{"compound": "elementary step SiH₃OC(CH₃)(CHC(CH₃)(O))* → SiH₂OC(CH₃)(CHC(CH₃)(O))* + H* over the Si-terminated NiSi₂(111) slab", "method": "rev-vdW-DF2", "remark": "this method missed its lab check; a lower, chelated state may have been missed", "forward activation barrier from the adsorbed reactant [eV]": 0.76}
{"compound": "the reaction Pt(CH2)* → Pt* + CH2* on Si-terminated PtSi(011) (axes b < a < c)", "method": "RPBE//rev-vdW-DF2", "remark": "the saddle has no imaginary mode on a rigid slab", "forward activation barrier from the adsorbed reactant [eV]": 0.54}
{"compound": "surface reaction CH₃OH(ads) → CH₂OH(ads) + H(ads) on the Mo/N-terminated (001) plane of β-Mo₂N", "method": "r2SCAN+rVV10//rev-vdW-DF2", "remark": "the same calculation in rev-vdW-DF2 missed its lab check", "forward activation barrier from the adsorbed reactant [eV]": 0.82, "TS energy vs. gas-phase reactant [eV]": -0.28}
{"compound": "the reaction cyclo[C(CCH)CCHCHCHCH]* → cyclo[C(C)CCHCHCHCH]* + CH* on Mo(110)", "method": "RPBE//rev-vdW-DF2", "forward activation barrier from the adsorbed reactant [eV]": 1.15}
{"compound": "elementary step CH₃CC* + * → CH₃C* + C* on Ru(101̄1)", "method": "optB88-vdW//rev-vdW-DF2", "remark": "the same calculation in rev-vdW-DF2 missed its lab check", "forward activation barrier from the adsorbed reactant [eV]": 0.69}
{"compound": "SiCl₂SiCl₃ dissociation into SiCl₃ and SiCl₂ on the Si-terminated (011) surface of IrSi (lattice axes b < a < c)", "method": "RPBE//rev-vdW-DF2", "remark": "the barrier may be too low, as DFT didn't follow the whole path", "forward activation barrier from the adsorbed reactant [eV]": 0.44}
{"compound": "decomposition of surface-bound SiI₃CH₃ to surface-bound CH₃ and SiI₃ on silicon-terminated C54-TiSi₂(111)", "method": "optB88-vdW//rev-vdW-DF2", "remark": "the same calculation in rev-vdW-DF2 missed its lab check; only an estimate, as no saddle converged", "forward activation barrier from the adsorbed reactant [eV]": 1.28, "TS energy vs. gas-phase reactant [eV]": 0.51}
{"compound": "decomposition of surface-bound NHN to surface-bound NH and nitrogen adatom on W(110)", "method": "RPBE//rev-vdW-DF2", "forward activation barrier from the adsorbed reactant [eV]": 0.18}
{"compound": "decomposition of surface-bound CH₃CHCHC to surface-bound CH₂CHCHC and hydrogen adatom on Rh(111)", "method": "optB88-vdW//rev-vdW-DF2", "remark": "the same calculation in rev-vdW-DF2 missed its lab check", "forward activation barrier from the adsorbed reactant [eV]": 0.47}
{"compound": "reaction Si3H8* → SiH3SiH2* + SiH3* on Si-terminated tetragonal MoSi2(112) precovered with 12.1 O per nm²", "system": "1.24 nm² cell", "method": "rev-vdW-DF2", "remark": "this method missed its lab check on clean surfaces' barriers; the surface itself rearranges; the layer has a lower arrangement that the search missed; may include a further rebuilding of the surface; a lower path, on which other bonds change too, may exist; only an estimate, as no saddle converged", "forward activation barrier from the adsorbed reactant [eV]": 1.22, "reverse E_a relative to isolated adsorbed products [eV]": 1.16}
{"compound": "surface decomposition of CH₃CHCH* to CH₃CCH* + H* on the Si termination of Mo₃Si(110)", "method": "RPBE//rev-vdW-DF2", "forward activation barrier from the adsorbed reactant [eV]": 0.87}
{"compound": "the reaction AlHCl* → AlH* + Cl* on Al/Sc-terminated Al3Sc(111)", "method": "rev-vdW-DF2", "remark": "this method missed its lab check", "forward activation barrier from the adsorbed reactant [eV]": 0.30}
{"compound": "surface decomposition of SiCl₂F* to SiCl₂* + F* on the Si termination of CoSi₂(111)", "method": "RPBE//rev-vdW-DF2", "forward activation barrier from the adsorbed reactant [eV]": 0.58}
{"compound": "SiH₃SiH₂* → SiH₃* + SiH₂* step on ruthenium/silicon-terminated CsCl-type RuSi(110)", "method": "optB88-vdW//rev-vdW-DF2", "remark": "the same calculation in rev-vdW-DF2 missed its lab check; a bond is so stretched that an adsorbate may be little more than its pieces", "forward activation barrier from the adsorbed reactant [eV]": 0.84}
{"compound": "surface decomposition of Ta(CH₃)Cl₂* to Ta(CH₃)Cl* + Cl* on the Si termination of TaSi₂(101̄2)", "method": "optB88-vdW//rev-vdW-DF2", "remark": "the same calculation in rev-vdW-DF2 missed its lab check; the surface itself rearranges", "forward activation barrier from the adsorbed reactant [eV]": 0.48}
{"compound": "AlH(CH₃)F(ads) → AlHF(ads) + CH₃(ads) on mixed-terminated (Al/Rh) RhAl(110)", "method": "r2SCAN+rVV10//rev-vdW-DF2", "remark": "the same calculation in rev-vdW-DF2 missed its lab check", "forward activation barrier from the adsorbed reactant [eV]": 0.73, "TS energy vs. gas-phase reactant [eV]": -2.37}
{"compound": "cleavage of hydrogen from surface-bound C₂H₅, with C₂H₄ and H both staying adsorbed, on tetragonal WSi₂(112) terminated by silicon", "method": "r2SCAN+rVV10//rev-vdW-DF2", "remark": "the same calculation in rev-vdW-DF2 missed its lab check", "forward activation barrier from the adsorbed reactant [eV]": 1.99}
{"compound": "elementary step RuH₂(PF₃)₂* + * → RuH₂(PF₃)* + PF₃* on Al-terminated RuAl(100)", "method": "optB88-vdW//rev-vdW-DF2", "remark": "the same calculation in rev-vdW-DF2 missed its lab check", "forward activation barrier from the adsorbed reactant [eV]": 1.65}
{"compound": "elementary step NH₂NH* + * → NH₂* + NH* on Ir(111)", "method": "rev-vdW-DF2", "remark": "this method missed its lab check", "forward activation barrier from the adsorbed reactant [eV]": 0.65}
{"compound": "reaction Ni(acac)2* → Ni(CH3C(O)CC(CH3)O)(acac)* + H* on Al/Ni-terminated NiAl(110) precovered with 2.4 CH3 per nm²", "system": "1.64 nm² cell, acac: acetylacetonate", "method": "RPBE//rev-vdW-DF2", "remark": "the reactant is unbound in this method, so this means little", "forward activation barrier from the adsorbed reactant [eV]": 2.33}
{"compound": "the reaction Ti(NH)F3* → Ti(HF)NF2* on N/Ti-terminated TiN(100)", "method": "RPBE//rev-vdW-DF2", "forward activation barrier from the adsorbed reactant [eV]": 2.16}
{"compound": "the reaction Zr(CH3)Cp2* → Zr(CH3)(Cp)* + (Cp)* on Si-terminated ZrSi2(021) (axes c < a < b)", "method": "rev-vdW-DF2", "remark": "this method missed its lab check; DFT didn't follow the whole path; further bonds break past the saddle", "forward activation barrier from the adsorbed reactant [eV]": 0.78}
{"compound": "decomposition of surface-bound CH₂CO to surface-bound CHCO and hydrogen adatom on Ni(111)", "method": "optB88-vdW//rev-vdW-DF2", "remark": "the same calculation in rev-vdW-DF2 missed its lab check", "forward activation barrier from the adsorbed reactant [eV]": 0.55, "TS energy vs. gas-phase reactant [eV]": -0.78}
{"compound": "the reaction Ti(CH3C(CH2)CH3)Cl3* → TiCl3* + CH3C(CH2)CH3* on Al-terminated γ-TiAl(110)", "method": "optB88-vdW//rev-vdW-DF2", "remark": "the same calculation in rev-vdW-DF2 missed its lab check", "forward activation barrier from the adsorbed reactant [eV]": 0.41}